DFT results

Compound; Symmetry; Case; Theory; Remark; Result
gaseous Si(OEt)⁺; -; singlet, cation of: ethoxosilicon; ωB97X-D3(BJ); -; R_Si–O 1.531 Å
one excess H2O in molecular or dissociated (2 OH) form in a-InGaZnO (In/Ga/Zn = 5/1/3); -; at a site beside a void where it rests at charge 0 as two hydroxyls, with O bonded to Zn at 2.06 Å, In at 2.23 Å, In at 2.24 Å, and O bonded to Zn at 2.08 Å, In at 2.15 Å, In at 2.51 Å, Fermi level at the conduction band minimum, against water vapour; HSE06; "a learned potential made the glass; not checked against measurements, and a related check on crystals missed; without dispersion; one site in one model"; E_f (q = 0) -0.76 eV
bare TiN(100); -; "C atom (bonded to 3 H and C; one of 3 alike) of intact adsorbed AlEt3, coverage 0.86 per nm²"; PBEsol ΔSCF on r²SCAN+rVV10 geometries; "its lab check passed, but had no case like this; the hole is probably overscreened in this small cell"; C 1s core-electron binding energy (CEBE) from EF on a scale anchored to one measured line 285.53 eV
Cl–Si(100)(2×1) with one Si–Cl bond per dimer atom; -; "C atom (in C3H6O2; bonded to 2 O and C, and to Si of the surface) of reacted EtCOOH (inserted into a surface Si-Si bond), adsorbed at a surface density of 0.85 × 10¹⁴ per cm²"; r²SCAN+rVV10; other products may be lower; "length of the shortest carbon–oxygen bond 1.41 Å; maximum C–O bond length 1.43 Å; r(C-C) 1.52 Å; C–Si bond length to the surface 1.91 Å; z − z(top heavy atom of the adsorbate-free surface) -0.5 Å"
Si dangling bond back-bonded to three O atoms near the Si(001)/SiO₂ interface, model 4; -; 3.3 Å into the amorphous SiO2 from interface 1, total charge 0, reaction: Si• + H2 → Si-H + H; r2SCAN; "one path at one site in one model; the products have a lower arrangement; the same calculation in HSE06 missed its lab check"; "ETS − EFS 0.20 eV; energy change of the reaction (products minus reactants) 0.31 eV"
gaseous GeF4(SMe2)⁺; -; doublet, in loosely held pieces, cation of: (dimethyl sulfide)tetrafluorogermanium; ωB97X-D3(BJ); -; "shortest germanium–fluorine distance 1.688 Å; R_Ge–S 4.497 Å"
a-InZnO (In:Zn = 2:1); -; "Zn atom (bonded to 4 O; 2.68 Å from the defect) at interstitial H (charge +1; as a hydroxyl; nearest metals Zn at 2.7 Å, In at 2.7 Å, In at 2.9 Å, Zn at 3.0 Å and In at 3.2 Å)"; HSE06 on r²SCAN geometries; "such values missed their lab check; a learned potential made the glass"; zinc-67 quadrupolar coupling C_Q 29.2 MHz
the gas-phase dissociative ionization e⁻ + TiO(OH) → TiO⁺ + OH + 2 e⁻; -; -; ωB97M-V//ωB97X-D3(BJ); not checked against measurements; thermochemical threshold at 0 K 11.46 eV
Si dangling bond with two Si and one O back bonds near the interface of Si(001) with a HfO₂/SiO₂ stack; -; 0.5 Å into the Si from interface 4, the lower (001) face of Si against SiO2, total charge 0, reaction: Si-H + HCl → Si-Cl + H2; RPBE; "one path at one site in one model; not checked against measurements"; "forward activation energy 0.85 eV; ETS − EFS 1.19 eV; energy change of the reaction (products minus reactants) -0.33 eV"
NiSi; Pnma, no. 62; freestanding NW (wire axis ∥ [100], D = 0.42 nm), 6 atoms per unit cell, composition Ni₃Si₃; r2SCAN; partly reconstructed from the ideal cut; electronic DOS per atom at the Fermi energy (smearing applied, Fermi energy in the bandgap) 0.0325 states/(eV atom)
a-GaZnO (Ga:Zn = 1:5); -; "Zn atom (neighbours O at 1.95, 1.96 and 1.99 Å; nearest metal Zn at 2.86 Å; 1.92 Å from the defect) at an O vacancy (charge +1; the missing O was bonded to 1 Ga and 3 Zn; nearest metals Ga at 1.7 Å, Zn at 1.9 Å, Zn at 2.2 Å, Zn at 2.7 Å and Zn at 3.3 Å)"; LAK on r²SCAN geometries; "a learned potential made the glass; the structure isn't a minimum in HSE06; this form is never the stable one in HSE06"; "s-projected atomic spin population (PAW sphere) 0.038 electrons; np↑ − np↓ within the atomic PAW sphere 0.046 electrons; atomic d spin population ρd within the PAW radius 0.007 electrons"
zinc blende SiGe; F4̄3m, no. 216; Pt_Si, alloy with ordered site occupancy, spin-only moment 2 μ_B at charge state 0, 1 μ_B at charge state -1; DD-r²SCAN; "the same atoms are lower as another defect; the spin is unsure; the carrier changes its orbital on the way; from an extrapolated curve; such barriers missed their lab check, and real ones can be far lower"; Eb,p (classical, CC diagram, q = -1 before capture) 0.44 eV
amorphous form of Ga₂O₃; -; O atom (neighbours Ga at 1.82 Å (which has 4 O), Ga at 1.83 Å (4 O), Ga at 1.85 Å (4 O)), quenched structure 3, no defects; LAK ΔSCF on r²SCAN geometries; "not checked against measurements; a learned potential made the glass"; O 1s BE shift vs. mean O BE of the defect-free film 0.45 eV
reaction AlHBr₂(a) → AlBr₂(a) + H(a) on Al-terminated γ-TiAl(110); -; -; r²SCAN+rVV10//rev-vdW-DF2; "the same calculation in rev-vdW-DF2 missed its lab check; the slab's lower magnetic state isn't used"; "activation barrier relative to the adsorbed reactant 0.17 eV; apparent activation energy relative to the gas-phase reactant -2.15 eV"
gaseous LaCl2(SH); -; -; PBE0-D3(BJ); -; "r(La-Cl) between the central atom and the ligand 2.578 Å; r(La-S) between the central atom and the ligand 2.675 Å; IAO partial charge of the central La atom 1.16 e; Bader partial charge on the La centre 2.05 e"
alpha-quartz SiO₂; P3₂21, no. 154; Siᵢ, charge +2, C1 symmetry, local vibrational mode: the 3rd highest of 3 found about its light atoms, mostly of atoms other than the defect's Si, in a phonon gap; RPBE at r²SCAN's lattice; "its lab check passed, but had no case like this; further local modes may be missing"; harmonic frequency 903 cm-1